Ca2ZnSbN(100) slab (P4/mmm), top layer CaZnN, then CaSb and, on the other side, top layer CaSb, then CaZnN by r²SCAN → average surface formation energy 0.81 J/m2, azimuthally averaged mean surface stress (tensile > 0) 1.3 N/m
SrPtSi (P213), (111) surface, ending in Pt over 3 Si and, on the other side, ending in Sr over Si by r²SCAN → average surface formation energy 1.25 J/m2, azimuthally averaged mean surface stress (tensile > 0) 0.1 N/m
gallium monoxide (GaO) (Imm2), (001) slab, top layer a half-occupied layer of Ga, then O by r²SCAN → average surface formation energy 1.11 J/m2, azimuthally averaged mean surface stress (tensile > 0) 4.1 N/m
Ca4Mg3Ag (P4/mmm), (100) surface, ending in 4 Ca over Mg3Ag and, on the other side, ending in Mg3Ag over 4 Ca by r²SCAN → average surface formation energy 0.73 J/m2, azimuthally averaged mean surface stress (tensile > 0) 0.6 N/m
B2 YbCd(111) slab, top layer Yb, then Cd and, on the other side, top layer Cd, then Yb by r²SCAN → average surface formation energy 0.93 J/m2, azimuthally averaged mean surface stress (tensile > 0) 0.3 N/m
hexagonal Laves phase YOs2(0001) slab, top layer Os, then Y and, on the other side, top layer Y, then 3 Os by r²SCAN → average surface formation energy 2.23 J/m2, azimuthally averaged mean surface stress (tensile > 0) 0.7 N/m
La5Ti2O12(100) slab (C2/m), top layer 4 O, then 2 La and, on the other side, top layer LaTi2O4, then 4 O by r²SCAN → average surface formation energy 0.92 J/m2, azimuthally averaged mean surface stress (tensile > 0) 0.3 N/m
Ca3Ag2Al7(10-11) slab (R-3m), top layer Ca, then Al and, on the other side, top layer Al, then Ca by r²SCAN → average surface formation energy 1.01 J/m2, azimuthally averaged mean surface stress (tensile > 0) 1.0 N/m
LaMgPdGe2(103) slab (I-4m2), top layer Mg, then Ge and, on the other side, top layer Pd, then Ge by r²SCAN → average surface formation energy 1.02 J/m2, azimuthally averaged mean surface stress (tensile > 0) 0.6 N/m
LaYNiPd(011) slab (Amm2), top layer La, then Ni and, on the other side, top layer Y, then Pd by r²SCAN → average surface formation energy 1.20 J/m2, azimuthally averaged mean surface stress (tensile > 0) 1.6 N/m
Ba6Ru3O14(0001) slab (P3), top layer O, then 3 Ba and, on the other side, top layer 3 O, then Ru by r²SCAN → average surface formation energy 0.44 J/m2, azimuthally averaged mean surface stress (tensile > 0) 0.1 N/m
Sc6Al2N(110) slab (Fm-3m), top layer 4 Sc, then Sc2Al2N and, on the other side, top layer Sc2Al2N, then 4 Sc by r²SCAN → average surface formation energy 1.63 J/m2, azimuthally averaged mean surface stress (tensile > 0) 1.1 N/m
Y2RhGa3(20-1) slab (Cm), top layer Y, then Ga by r²SCAN → average surface formation energy 1.01 J/m2, azimuthally averaged mean surface stress (tensile > 0) 1.1 N/m
La2MgO4(101) slab (I4/mmm), top layer MgO, then O and, on the other side, top layer O, then La by r²SCAN → average surface formation energy 0.94 J/m2, azimuthally averaged mean surface stress (tensile > 0) 0.6 N/m
V2Fe3Ge2 (R3m), (01-12) surface, ending in half a plane of Fe over 2 V and, on the other side, ending in half a plane of Fe over 2 Ge by r²SCAN → average surface formation energy 2.79 J/m2, azimuthally averaged mean surface stress (tensile > 0) 1.4 N/m
MnFeB2(001) slab (P21/m), top layer Mn, then B and, on the other side, top layer Fe, then B by r²SCAN → average surface formation energy 2.94 J/m2, azimuthally averaged mean surface stress (tensile > 0) 0.2 N/m
Y2RuPt(001) slab (P4/mmm), top layer Y, then Ru and, on the other side, top layer Pt, then Y by r²SCAN → average surface formation energy 1.72 J/m2, azimuthally averaged mean surface stress (tensile > 0) -0.2 N/m
rhombohedral La2Ni7(0001) slab, top layer Ni, then La and, on the other side, top layer La, then 3 Ni by r²SCAN → average surface formation energy 1.13 J/m2, azimuthally averaged mean surface stress (tensile > 0) 3.3 N/m
BaMg2InGa(103) slab (I4mm), top layer Mg, then Ga and, on the other side, top layer Mg, then In by r²SCAN → average surface formation energy 0.70 J/m2, azimuthally averaged mean surface stress (tensile > 0) 0.0 N/m
V3Fe(111) slab (Pm-3n), top layer 3 V, then Fe and, on the other side, top layer Fe, then 3 V by r²SCAN → average surface formation energy 2.92 J/m2, azimuthally averaged mean surface stress (tensile > 0) 1.8 N/m
Sr4Fe3RuO12(110) slab (P4/mmm), top layer Fe3RuO8, then Sr4O4 and, on the other side, top layer Sr4O4, then Fe3RuO8 by r²SCAN → average surface formation energy 1.21 J/m2, azimuthally averaged mean surface stress (tensile > 0) 2.6 N/m
SrLaO2(O2) (Cm), (100) slab, top layer O, then La and, on the other side, top layer O, then O, O and Sr by r²SCAN → average surface formation energy 0.84 J/m2, azimuthally averaged mean surface stress (tensile > 0) 0.2 N/m
Ag2MnAlSe4(101) slab (I-4), top layer a half-occupied layer of Ag, then Se and Mn and, on the other side, top layer a half-occupied layer of Ag, then Se by r2SCAN+rVV10 → average surface formation energy 0.56 J/m2, azimuthally averaged mean surface stress (tensile > 0) 0.0 N/m
Sc3Mn3Al7Si5 (P63/mmc), (10-10) surface, ending in 4 Al over Si and, on the other side, ending in 2 Sc over Al2Si2 by r²SCAN → average surface formation energy 1.69 J/m2, azimuthally averaged mean surface stress (tensile > 0) 1.2 N/m